Simulation summary

HgZnS2 in P-4m2, interstitial S; r²SCAN with HSE06 band edges; zero-phonon line (ZPL) for electron capture at q = +1 0.84 eV; Franck-Condon shift d_FC for capture of an electron by a center of charge +1 0.45 eV; ⟨ħω⟩ (e⁻ capture, initial q = +1) 42 meV; classical electron capture barrier for charge state +1 0.08 eV